Simulation summary

Formula & Case & Method & Remark & Activation energy in the easiest direction minus the bulk's [eV] & Activation energy in the easiest direction minus the bulk's, plus the segregation energy [eV] \\
\hline
Ru diffusion along the coincidence-site-lattice interface between Mo(110) and Ti-terminated TiN(111) & matched at 14:13 surface cells, rotated by 0.8°, TiN strained by 0.2% and -2.7% & DFT-PBEsol & the same calculation in r2SCAN missed its lab check; an idealized interface; may depend on the cell's width & 0.13 & -0.46 \\